First-principles data

GaBiSr2O6 (P21/c, No. 14) was studied in DFT-r2SCAN, where its volume equals 13.0 Å³/atom.

Within r2SCAN+U, FeO2 (iron dioxide) (P42/mnm, No. 136) is found to have a largest site-resolved magnetic moment of 3.28 μ_B, a μ_0M_s of 0.00 T and an energy change from FM to the most stable non-FM ordering of -101 meV per magnetic atom.

a Cu2ThSb2(0001) slab (P-3m1, No. 164) was studied in r2SCAN+rVV10, where its electron work function equals 5.05 eV.

Within our DFT code (PBE-D4), the ZIF built from Be nodes and linkers having F in position 2 and H in positions 4 and 5 is found to have an elastic modulus under isotropic strain of 8.44 GPa, an ε(0) of 2.06 and a ρ of 0.966 g cm⁻³.

Within DFT-HSE06, AlInS3 (P61, No. 169) is found to have a computed VBM–CBM gap of 3.46 eV.

Within DFT-r2SCAN, SnZr2H3 (P-3m1, No. 164) is found to have a magnetic moment per atom of 0.00 μB/atom.

Within DFT-r2SCAN, RuCaSi (P4/nmm, No. 129) is found to have a volume of 20.0 Å³/atom.

Within DFT-r2SCAN, CdPtBa (P4/nmm, No. 129) is found to have an enthalpy of formation of -0.66 eV atom⁻¹.

MoSCl (F-43m, No. 216) was studied in HSE06+D3, where its computed VBM–CBM gap equals 1.91 eV.

a Pt5CaCsSb2(001) slab (P4/mmm, No. 123) (same facet, different termination) was studied in r2SCAN+rVV10, where its surface energy per unit area equals 0.65 J m-2.

rhombohedral sodium hexafluoroarsenate (R-3, No. 148) was studied in DFT-r2SCAN, where its ρ equals 3.21 g cm⁻³ and its decomposition energy ΔEd (compound minus competing phases) equals -187 meV atom⁻¹.

ScCs3ICl5 (C2/c, No. 15) was studied in r2SCAN+rVV10, where its enthalpy of formation equals -2.35 eV atom⁻¹.

Within DFT-r2SCAN, Ni2SrSi2 (I4/mmm, No. 139) is found to have an enthalpy of formation of -0.56 eV atom⁻¹.

Within DFT-r2SCAN, Ho2PtZn (Fm-3m) is found to have a ρ of 11.61 g cm⁻³, a decomposition energy ΔEd (compound minus competing phases) of 36 meV atom⁻¹ and a DOS at EF of 0.43 per eV per atom.

Ta3ErS6 (P6322, No. 182) was studied in DFT-r2SCAN, where its volume equals 19.7 Å³/atom.

Within HSE06, with the vacuum from r2SCAN+rVV10, an AuYS2(0001) slab (P63/mmc, No. 194) is found to have a HSE06-calculated ionization energy (IE) of 6.16 eV and an electron affinity (EA) from the HSE06 hybrid functional of 3.57 eV.

Within DFT-PBE, Ru2ThSi2 (I4/mmm, No. 139) is found to have a ρ of 9.36 g cm⁻³, a decomposition energy ΔEd (compound minus competing phases) of -141 meV atom⁻¹, an atomization energy per atom of 6.72 eV atom⁻¹ and a DOS at EF of 0.51 per eV per atom.

the Hg impurity in Al5Ga27In4N36 was studied in VASP (PBE+U), where its activation energy for hole capture equals 0.260 eV and its radiative electron trapping coefficient equals 0.236 10⁻¹³ cm³/s.

H in Ti-doped Mo (50 ppm Ti, 100 °C, −1.5 GPa) was studied in PBE with harmonic transition-state theory and trapping (remark: positive pressure is hydrostatic tension), where its base-10 logarithm of the apparent diffusion coefficient D_app in m² s⁻¹ equals -8.871 and its base-10 logarithm of the permeability coefficient in mol/(m s Pa^½) equals -17.63.

Rb2B9C2N7 (Amm2, No. 38) was studied in DFT-r2SCAN, where its magnetic moment per atom equals 0.00 μB/atom.

Within rev-vdW-DF2, Al3TlP2Se2 (I-4m2, No. 119) is found to have a ρ of 4.47 g cm⁻³ and a decomposition energy ΔEd (compound minus competing phases) of 22 meV atom⁻¹.

ordered CeNBr0.5Cl0.5 (P4mm, No. 99) was studied in DFT-r2SCAN, where its magnetic moment per atom equals 0.00 μB/atom.

Within our DFT code (r2SCAN), Ag(100)|NiO|MgO|NiO is found to have a work function W of 3.90 eV, an ordering energy of 158 meV, a stress–thickness product σf·tf of 5.00 N/m and a work per unit area to separate the interface into two free surfaces of 0.993 J m-2.

AuOF (P212121, No. 19) was studied in DFT-HSE06, where its computed minimum direct energy gap equals 2.68 eV.

Within DFT-r2SCAN, Ga5NiSc (P4/mmm, No. 123) is found to have an enthalpy of formation of -0.47 eV atom⁻¹.

The (11-21) surface plane of IrB (iridium monoboride) (P-6m2, No. 187) was studied in r2SCAN+rVV10, where its electron work function equals 5.08 eV.

Within DFT-r2SCAN, Ni4B3 (C2/c, No. 15) is found to have a magnetic moment per atom of 0.00 μB/atom.

InSe:Cd (N_Cd = 10^18 cm⁻³, T_growth = 325 °C, anion share = 0.6) was studied in our DFT code (r2SCAN), where its log10 hole carrier concentration (cm-3) equals 17.57, its acceptor ionization energy equals 0.0587 eV, its log10 of the compensating charge density in e/cm³ equals 17.32 and its dopant supersaturation equals 0.316 eV.

Within Quantum ESPRESSO (PBE, charged gate), Cl|Si3|CN at −2% strain with 25×10¹² electrons per cm² is found to have a band gap change due to the Stark effect of 4 meV, a gate bias voltage of 1.67 V and a gate-stack CET of 1.48 nm.

a 6 um, 1E16/cm3 doped 3C-AlGa3N4 drift region was studied in DFT-PBEsol, where its energy of formation from the binary constituents equals 11.9 meV atom⁻¹.

⅔ CN + ⅓ Sb on the Si face of 3C-SiC(111) was studied in our DFT code (LDA), where its E_grafting equals 0.348 eV per site, its ionization potential (IP) equals 9.33 eV and its surface electron affinity equals 8.01 eV.

Within DFT-r2SCAN, interstitial H (H_i) in CoPaSi3 (I4mm, No. 107) is found to have an Eb of one added H atom of -0.48 eV and a partial atomic volume of a single added H atom of 2.5 Å³.